Calculated properties

At the r²SCAN+D4 level, silver aluminum disulfide (Pna21) (6 GPa) (remark: without LO-TO splitting) shows a highest optical phonon frequency at Γ of 510 cm^-1.
At the r2SCAN level, InAsO2 (R-3m) (on the lattice of InScO2) (remark: without LO-TO splitting) shows a highest optical phonon frequency at Γ of 555 cm^-1.